Calculated properties

DLPNO-CCSD(T)/CBS//B3LYP-D4 plus ωB97M-V/SMD solvation run on the aqueous cleavage of the Si-H bond of SiH2(OH)-H by HF, 3 further explicit waters, etchant at 1 mol/L, associative path (remark: this method missed its lab check) finished: activation free energy at 25 °C (largest rise from the reactants or any earlier minimum) = 71.0 kJ mol⁻¹, log10 of the per-bond transition state theory rate in s⁻¹ at 25 °C in 1 M etchant = 0.3
PBE0-D3(BJ)/SMD//B3LYP-D4 run on the aqueous cleavage of the Ge-Ge bond of Ge(GeH3)(OH)F-GeH3 (a cluster model of germanium) by F⁻, 3 further explicit waters, etchant at 1 mol/L, associative path (remark: this method missed its lab check; ωB97M-V's barriers for Ge and SiGe are far above those from measured etch rates) finished: activation free energy at 25 °C (largest rise from the reactants or any earlier minimum) = 133.2 kJ mol⁻¹, log10 of the per-bond transition state theory rate in s⁻¹ at 25 °C in 1 M etchant = -10.5
r²SCAN-D4/SMD//B3LYP-D4 run on Zr-O hydrolysis step in acidic wet etching of ZrO2 (modeled by the Zr(OH)F2-OZr(OH)3 cluster) with aqueous H3O⁺, microsolvated by 3 additional H2O, c(etchant) = 1 mol/L, bond hydrolysis (remark: this method missed its lab check; the metal has fewer neighbors than in many solids, so may react far more easily than its film; the metal may hold too few waters; ωB97M-V's barriers on metals are below measured ones; forms with a further bridge, which can be much lower, were left out) finished: activation free energy at 25 °C (largest rise from the reactants or any earlier minimum) = 54.4 kJ mol⁻¹, log10 of the per-bond transition state theory rate in s⁻¹ at 25 °C in 1 M etchant = 3.3
ωB97M-V/C-PCM//B3LYP-D4 run on the aqueous cleavage of the Si-N bond of SiCl(OH)2-NHSiH3 (a cluster model of nitride with leftover Cl) by H2PO4⁻, 3 further explicit waters, etchant at 1 mol/L, associative path (remark: this method missed its lab check; ωB97M-V's Si-N barriers are far below those from measured etch rates) finished: activation free energy at 25 °C (largest rise from the reactants or any earlier minimum) = 34.1 kJ mol⁻¹, log10 of the per-bond transition state theory rate in s⁻¹ at 25 °C in 1 M etchant = 6.8
LC-ωPBE-D3(BJ)/SMD//B3LYP-D4 run on Ge-H cleavage, GeH(SiH3)2-H cluster for SiGe, OH⁻ with N(CH3)4⁺, aqueous, 3 extra explicit H2O, preassociated etchant at 1 mol/L, alternative to the lowest path found, direct route, no adduct (remark: this method missed its lab check; ωB97M-V's barriers for Ge and SiGe are far above those from measured etch rates) finished: activation free energy at 25 °C (largest rise from the reactants or any earlier minimum) = 125.6 kJ mol⁻¹
PBE0-D3(BJ)/SMD//B3LYP-D4 run on reaction of HF with TaO(OH)2–OTaO(OH)2 (model compound for Ta2O5) that cleaves the Ta–O linkage in aqueous solution, 3 additional explicit H₂O, etchant at 1 mol L⁻¹, path starting with binding of the new group at the metal center (remark: this method missed its lab check; the metal has fewer neighbors than in many solids, so may react far more easily than its film; the metal may hold too few waters; ωB97M-V's barriers on metals are below measured ones; forms with a further bridge, which can be much lower, were left out) finished: activation free energy at 25 °C (largest rise from the reactants or any earlier minimum) = 67.0 kJ mol⁻¹, log10 of the per-bond transition state theory rate in s⁻¹ at 25 °C in 1 M etchant = 1.0
LC-ωPBE-D3(BJ)/SMD//B3LYP-D4 run on Si–Si oxidation by HO2⁻(aq) in silicon modeled as the SiF3-SiH(SiH3)2 cluster, explicit solvation by 3 extra H2O, etchant conc. 1 M, nonconcerted oxidation, alternate mechanism to the lowest found (remark: this method missed its lab check; rough, as a constrained structure stands in for a saddle) finished: activation free energy at 25 °C (largest rise from the reactants or any earlier minimum) = 61.9 kJ mol⁻¹
ωB97M-V/SMD//B3LYP-D4 run on neutral Zr–O bond hydrolysis in Zr(OH)3–OZr(OH)3 (ZrO2 cluster model) in water, hydrolysis in pure water, 6 additional explicit water molecules (remark: this method missed its lab check; the metal has fewer neighbors than in many solids, so may react far more easily than its film; the metal may hold too few waters; ωB97M-V's barriers on metals are below measured ones; forms with a further bridge, which can be much lower, were left out) finished: activation free energy at 25 °C (largest rise from the reactants or any earlier minimum) = 46.2 kJ mol⁻¹, decadic logarithm of the Eyring–Polanyi rate per bond in s⁻¹ at 25 °C in neat water = 4.7
ωB97M-V/C-PCM//B3LYP-D4 run on Si-N bond scission by aqueous NH3 in Si(NHSiH3)3-NH2 (a model cluster for Si3N4), explicit solvation by 3 further H2O, 1 mol dm⁻³ etchant, by an associative mechanism (remark: this method missed its lab check; ωB97M-V's Si-N barriers are far below those from measured etch rates) finished: activation free energy at 25 °C (largest rise from the reactants or any earlier minimum) = 78.5 kJ mol⁻¹, log10 of the per-bond transition state theory rate in s⁻¹ at 25 °C in 1 M etchant = -1.0
DLPNO-CCSD(T)/CBS//B3LYP-D4 plus ωB97M-V/SMD solvation run on reaction Si(SiH3)F2-SiH3 + F⁻ (Si-Si cleavage, aqueous, Si cluster model), no additional explicit waters, 1 M etchant, associative pathway (remark: this method missed its lab check; rough, as its top isn't a saddle; with so few waters the barrier may be far off) finished: activation free energy at 25 °C (largest rise from the reactants or any earlier minimum) = 61.7 kJ mol⁻¹, log10 of the per-bond transition state theory rate in s⁻¹ at 25 °C in 1 M etchant = 2.0
r²SCAN-D4/SMD//B3LYP-D4 run on the aqueous oxidation of the Ge-Ge bond of Ge(OGeH3)2(GeH3)-GeH3 (a cluster model of germanium under its native oxide) by H2O2, 3 further explicit waters, etchant at 1 mol/L, multistep oxidation (remark: this method missed its lab check; ωB97M-V's barriers for Ge and SiGe are far above those from measured etch rates) finished: activation free energy at 25 °C (largest rise from the reactants or any earlier minimum) = 88.2 kJ mol⁻¹, log10 of the per-bond transition state theory rate in s⁻¹ at 25 °C in 1 M etchant = -2.7
PBE0-D3(BJ)/SMD//B3LYP-D4 run on aqueous oxidation of an edge Si(OH)F-Si linkage in an H-terminated 10-atom Si cluster that represents the (100) surface, by H2O2 in the presence of HCl, stepwise oxidation by 1 molar preassociated etchant with 3 added explicit waters (remark: this method missed its lab check) finished: activation free energy at 25 °C (largest rise from the reactants or any earlier minimum) = 64.9 kJ mol⁻¹, log10 of the reaction rate per bond in 1/s from the Eyring equation at 25 °C with the preassociated etchant complex at 1 M = 1.4
ωB97M-V/C-PCM//B3LYP-D4 run on Si–Si bond-breaking reaction of NH2O⁻ with SiH3-SiH3, a cluster model for silicon, in water, explicit solvation by 3 further H2O, 1 mol dm⁻³ etchant, by an associative mechanism (remark: this method missed its lab check) finished: activation free energy at 25 °C (largest rise from the reactants or any earlier minimum) = 32.8 kJ mol⁻¹, log10 of the per-bond transition state theory rate in s⁻¹ at 25 °C in 1 M etchant = 7.0
DLPNO-CCSD(T)/CBS//B3LYP-D4 plus ωB97M-V/SMD solvation run on the aqueous cleavage of the Si-N bond of SiF3-N(SiH3)2 (a cluster model of silicon nitride) by OH⁻, 1 further explicit water, etchant at 1 mol/L, associative path (remark: this method missed its lab check; with so few waters the barrier may be far off; ωB97M-V's Si-N barriers are far below those from measured etch rates) finished: activation free energy at 25 °C (largest rise from the reactants or any earlier minimum) = 97.2 kJ mol⁻¹, log10 of the per-bond transition state theory rate in s⁻¹ at 25 °C in 1 M etchant = -4.2
LC-ωPBE-D3(BJ)/SMD//B3LYP-D4 run on the aqueous oxidation of the Al-Sb bond of AlCl2(H2O)-SbH2 (a cluster model of AlSb) by H2O2, 3 further explicit waters, etchant at 1 mol/L, multistep oxidation (remark: this method missed its lab check; the metal has fewer neighbors than in many solids, so may react far more easily than its film; the metal may hold too few waters; ωB97M-V's barriers on metals are below measured ones) finished: activation free energy at 25 °C (largest rise from the reactants or any earlier minimum) = 58.4 kJ mol⁻¹, log10 of the per-bond transition state theory rate in s⁻¹ at 25 °C in 1 M etchant = 2.6
PBE0-D3(BJ)/SMD//B3LYP-D4 run on Si-N bond cleavage in Si(NHSiH3)2(OH)-NHSiH3 (silicon nitride cluster model) by HO2⁻ in water, O-O bond of HO2⁻ retained, explicit solvation by 3 further H2O, 1 mol dm⁻³ etchant, by an associative mechanism (remark: this method missed its lab check; ωB97M-V's Si-N barriers are far below those from measured etch rates) finished: activation free energy at 25 °C (largest rise from the reactants or any earlier minimum) = 58.0 kJ mol⁻¹, log10 of the per-bond transition state theory rate in s⁻¹ at 25 °C in 1 M etchant = 2.6